Computed values

F-doped (11-23)[1-100] symmetric tilt GB in hcp Ru, solute swapped for a Ru atom 0.5 Å from the plane of the boundary, one per 0.83 nm² of boundary area by r2SCAN (remark: this method missed its lab check) -> E_seg vs. substitutional solute in bulk Ru (E_seg < 0: segregation favored) -2.09 eV